Compound & Space group & Functional & Remark & m$_e$* [m_e] \\
\hline
tetragonal ordered Sn$_{0.5}$Ge$_{0.5}$S$_2$ & I$\bar{4}$, #82 & DFT (r2SCAN) & - & 0.42 \\
tetragonal NaZn$_2$AlTe$_4$ & I$\bar{4}$2m, #121 & mBJ & - & 0.21 \\
rhombohedral PbB$_2$SiO$_6$ & R$\bar{3}$, #148 & r²SCAN+rVV10 & - & 1.33 \\
rhombohedral ordered In$_{1.5}$Al$_{0.5}$S$_3$ & R3, #146 & DFT (r2SCAN) & - & 0.13 \\
CaMgHgF6 & Imm2 & DFT (r2SCAN) & - & 0.61 \\
trigonal TlNaCu$_2$Se$_2$ & P$\bar{3}$m1, #164 & TASK & - & 0.49 \\
trigonal Ge$_2$SnS$_2$Te & P3m1, #156 & r²SCAN+SOC & doubtful: the gap is so narrow that the bands may be inverted & 0.24 \\
cubic ZrRhAs & F$\bar{4}$3m, #216 & DFT (LDA) & - & 0.93 \\
tetragonal Pb$_3$ZnS$_4$ & P4/mmm, #123 & TASK & doubtful & 0.37 \\
monoclinic K$_2$GaBiO$_4$ & P2/m, #10 & HISS+SOC & - & 0.63 \\
rhombohedral ordered ZnSe$_{0.6}$Te$_{0.4}$ & R3m, #160 & DFT (LDA) & - & 0.06 \\
triclinic ordered NaCd$_{0.5}$Zn$_{1.5}$Al$_{0.5}$Ga$_{0.5}$Te$_4$ & P1, #1 & DFT-PBEsol & - & 0.13 \\
TiPdGe & F-43m & vdW-DF-C09 & - & 1.07 \\
monoclinic Tl$_2$ThSnS$_4$ & P2/m, #10 & HISS+SOC & - & 0.31 \\
tetragonal Rb$_2$AlH$_5$ & P4/mmm, #123 & WC & - & 0.48 \\
rhombohedral Ba$_2$AsPS$_6$ & R3, #146 & rVV10 & - & 0.36 \\
tetragonal BeZn$_4$STe$_4$ & I$\bar{4}$, #82 & rMGGAC & doubtful & 0.49 \\
rhombohedral ordered GeS$_{0.4}$Se$_{0.4}$Te$_{0.2}$ & R3m, #160 & DFT (r2SCAN) & - & 0.26 \\
cubic LiZrIrSn & F$\bar{4}$3m, #216 & DFT-PBEsol & - & 0.53 \\
tetragonal ordered Na$_{0.5}$Li$_{1.5}$Te & P$\bar{4}$m2, #115 & DFT-PBEsol & doubtful & 0.41 \\
monoclinic CaOCl & C2/m, #12 & r²SCAN+D3(BJ) & doubtful & 1.28 \\
rhombohedral lithium hafnium chloride & R$\bar{3}$, #148 & r²SCAN+D3(BJ) & doubtful & 2.94 \\
CuInSiSe4 & I-4 & hybrid DFT (HSE06) & - & 0.20 \\
YScLu4Ta2O14 & C2/m & DFT-PBEsol & - & 1.06 \\